DFT results

Task: estimate the r2SCAN on HSE06 geometries result for Be_C in diamond (C) (charge -1, spin 1/2, about C3v symmetry, nucleus: C with 4 C at 1.53 to 1.55 Å, 2.41 Å from the atom with the most spin, mean of 3 alike) (remark: in a test radical the isotropic part was over 25% off the all-electron value).
Answer: ¹³C Fermi contact term a 25.7 MHz and dipolar ¹³C hyperfine coupling constant T (A∥ = a_iso + 2T) 5.33 MHz

Q: What does PBEsol on HSE06 geometries give for the C_i–C_Si center in 4H-SiC (4H polytype, charge +1, spin 1/2, on the quasi-cubic site of Si, about Cs symmetry, nucleus: C with 3 C at 1.40 to 1.52 Å, part of the defect and with the most spin)?
A: The ¹³C Fermi contact term a is 72.0 MHz, the dipolar ¹³C hyperfine coupling constant T (A∥ = a_iso + 2T) is 54.1 MHz and the net spin within the atom's Voronoi cell is 0.500 electrons.